{"formula": "LaNiPt2", "sg": "R-3m", "xc": "r2SCAN meta-GGA", "mean Bader charge (La) [e]": 1.55, "mean Bader charge (Ni) [e]": 0.07, "mean Bader charge (Pt) [e]": -0.81}
{"formula": "LaMn4Ga8", "sg": "I4/mmm", "xc": "r2SCAN meta-GGA", "mean Bader charge (La) [e]": 1.38, "mean Bader charge (Mn) [e]": 0.24, "mean Bader charge (Ga) [e]": -0.29}
{"formula": "pyrite-type PbO2", "sg": "Pa-3", "xc": "r2SCAN meta-GGA", "mean Bader charge (Pb) [e]": 2.18, "mean Bader charge (O) [e]": -1.09}
{"formula": "BaMgZn2Al", "sg": "I4mm", "xc": "r2SCAN meta-GGA", "mean Bader charge (Ba) [e]": 1.17, "mean Bader charge (Mg) [e]": 1.15, "mean Bader charge (Zn) [e]": -1.10, "mean Bader charge (Al) [e]": -0.12}
{"formula": "BiV3O9", "sg": "C2221", "xc": "r2SCAN meta-GGA", "mean Bader charge (Bi) [e]": 2.18, "mean Bader charge (V) [e]": 2.28, "mean Bader charge (O) [e]": -1.00}
{"formula": "CsTlTe2", "sg": "I4/mcm", "xc": "r²SCAN+rVV10", "mean Bader charge (Cs) [e]": 0.75, "mean Bader charge (Tl) [e]": 0.47, "mean Bader charge (Te) [e]": -0.61}
{"formula": "Ca2CrVO7", "sg": "Cm", "xc": "r²SCAN+U", "mean Bader charge (Ca) [e]": 1.65, "mean Bader charge (Cr) [e]": 2.15, "mean Bader charge (V) [e]": 2.30, "mean Bader charge (O) [e]": -1.11}
{"formula": "V2NiGe", "sg": "P21/m", "xc": "r2SCAN meta-GGA", "mean Bader charge (V) [e]": 0.72, "mean Bader charge (Ni) [e]": -0.67, "mean Bader charge (Ge) [e]": -0.77}
{"formula": "Tl2PaBr6", "sg": "P21/c", "xc": "r²SCAN+rVV10", "mean Bader charge (Tl) [e]": 0.71, "mean Bader charge (Pa) [e]": 2.30, "mean Bader charge (Br) [e]": -0.62}
{"formula": "AlB2-type MgB2", "sg": "P6/mmm", "xc": "r2SCAN meta-GGA", "mean Bader charge (Mg) [e]": 1.67, "mean Bader charge (B) [e]": -0.84}
{"formula": "NiPd5", "sg": "Cmmm", "xc": "r2SCAN meta-GGA", "mean Bader charge (Ni) [e]": 0.40, "mean Bader charge (Pd) [e]": -0.08}
{"formula": "SrMg3Zn2", "sg": "P6/mmm", "xc": "r2SCAN meta-GGA", "mean Bader charge (Sr) [e]": 1.31, "mean Bader charge (Mg) [e]": 1.14, "mean Bader charge (Zn) [e]": -2.36}
{"formula": "Tl2FeCrF6", "sg": "I4/mmm", "xc": "r²SCAN+U", "mean Bader charge (Tl) [e]": 0.88, "mean Bader charge (Fe) [e]": 1.59, "mean Bader charge (Cr) [e]": 1.59, "mean Bader charge (F) [e]": -0.82}
{"formula": "Sc2SbTe", "sg": "P63/mmc", "xc": "r²SCAN+rVV10", "mean Bader charge (Sc) [e]": 1.55, "mean Bader charge (Sb) [e]": -1.73, "mean Bader charge (Te) [e]": -1.37}
{"formula": "Cu5Au6Zn", "sg": "P2/m", "xc": "r2SCAN meta-GGA", "mean Bader charge (Cu) [e]": 0.35, "mean Bader charge (Au) [e]": -0.40, "mean Bader charge (Zn) [e]": 0.65}
{"formula": "BeSiAsP", "sg": "I212121", "xc": "r2SCAN meta-GGA", "mean Bader charge (Be) [e]": 1.59, "mean Bader charge (Si) [e]": 1.79, "mean Bader charge (As) [e]": -1.52, "mean Bader charge (P) [e]": -1.85}
{"formula": "Te7O6F30", "sg": "P-1", "xc": "r²SCAN+rVV10", "mean Bader charge (Te) [e]": 3.78, "mean Bader charge (O) [e]": -1.18, "mean Bader charge (F) [e]": -0.65}
{"formula": "Ba4La3F17", "sg": "P1", "xc": "r2SCAN meta-GGA", "mean Bader charge (Ba) [e]": 1.74, "mean Bader charge (La) [e]": 2.37, "mean Bader charge (F) [e]": -0.83}
{"formula": "Sc4PdGa3", "sg": "Pmm2", "xc": "r2SCAN meta-GGA", "mean Bader charge (Sc) [e]": 1.49, "mean Bader charge (Pd) [e]": -1.82, "mean Bader charge (Ga) [e]": -1.38}
{"formula": "Cs6AgCl5", "sg": "C2/m", "xc": "r²SCAN+rVV10", "mean Bader charge (Cs) [e]": 0.83, "mean Bader charge (Ag) [e]": -0.70, "mean Bader charge (Cl) [e]": -0.86}
{"formula": "Ag2MnFe2(PO4)3", "sg": "C2/c", "xc": "r²SCAN+U", "mean Bader charge (Ag) [e]": 0.73, "mean Bader charge (Mn) [e]": 1.61, "mean Bader charge (Fe) [e]": 1.81, "mean Bader charge (P) [e]": 3.87, "mean Bader charge (O) [e]": -1.53}
{"formula": "Na2MnSn2S6", "sg": "C2/m", "xc": "r2SCAN meta-GGA", "mean Bader charge (Na) [e]": 0.87, "mean Bader charge (Mn) [e]": 1.30, "mean Bader charge (Sn) [e]": 1.72, "mean Bader charge (S) [e]": -1.08}
{"formula": "BaPd2Ga2", "sg": "C2/c", "xc": "r2SCAN meta-GGA", "mean Bader charge (Ba) [e]": 1.31, "mean Bader charge (Pd) [e]": -0.79, "mean Bader charge (Ga) [e]": 0.13}
{"formula": "K3Ce2ZrSe6", "sg": "C2/m", "xc": "r²SCAN+rVV10", "mean Bader charge (K) [e]": 0.79, "mean Bader charge (Ce) [e]": 1.77, "mean Bader charge (Zr) [e]": 1.87, "mean Bader charge (Se) [e]": -1.30}